Compound & Case & Functional & Remark & Result \\
\hline
sinoite (N$_2$OSi$_2$) & vacant Si site (VSi), charge -3, spin 1/2, about C1 symmetry, nucleus: N with 2 Si at 1.63 Å, 3.0 Å from the atom with the most spin & r²SCAN on HSE06 geometries & in a test radical the isotropic part was over 25% off the all-electron value & isotropic part of the nitrogen-14 hyperfine tensor 13.1 MHz; dipolar hyperfine coupling T of ¹⁴N (A∥ = A$_{iso}$ + 2T) 2.03 MHz \\
single Cu adatom on Ta(110) with 0.25 ML Sn substituted into the top layer & - & transition-state theory on r²SCAN+rVV10 & not checked against measurements; the added element's arrangement is assumed; the prefactor is assumed, and may be tenfold off & per-path rate constant for adatom exchange with a surface atom at 25 °C 1.2e-07 s⁻¹; per-path rate constant for adatom exchange with a surface atom at 100 °C 0.00089 s⁻¹; per-path rate constant for adatom exchange with a surface atom at 250 °C 22 s⁻¹; per-path rate constant for adatom exchange with a surface atom at 400 °C 6200 s⁻¹ \\
silicon (111) with a full monolayer of CH$_3$, one on each top-layer atom & etch step (*Si)3Si(CH3) + H2O(g) + H2O(g) → (*Si)3Si(OH) + CH4(g) + H2O(g) (H2O replacing CH3, with a second H2O as the proton's relay), 1.15 nm² cell & transition-state theory on r²SCAN+rVV10 & this method missed its lab check on barriers & log10 of the rate constant in s⁻¹ for reaction from the adsorbed state at 25 °C -43.7; log10 of the rate constant in s⁻¹ for reaction from the adsorbed state at 250 °C -21.5; log10 of the rate constant in s⁻¹ for reaction from the adsorbed state at 600 °C -9.8 \\
two-layer ZrSe$_2$ with antiparallel alignment and atomic planes ordered AbC AcB from bottom to top & sites lettered from the bottom, anions in capitals, doped by two symmetric gates, carriers at 300 K, atoms held fixed & LDA & not checked against measurements & layer-resolved carrier fraction (layer 1 from the bottom, n$_e$ = 0.3×10¹³ cm⁻²) 0.05; layer-resolved carrier fraction (layer 2 from the bottom, n$_e$ = 0.3×10¹³ cm⁻²) 0.95; layer-resolved carrier fraction (layer 1 from the bottom, n$_e$ = 1×10¹³ cm⁻²) 0.13; layer-resolved carrier fraction (layer 2 from the bottom, n$_e$ = 1×10¹³ cm⁻²) 0.87; layer-resolved carrier fraction (layer 1 from the bottom, n$_e$ = 3×10¹³ cm⁻²) 0.31; layer-resolved carrier fraction (layer 2 from the bottom, n$_e$ = 3×10¹³ cm⁻²) 0.69 \\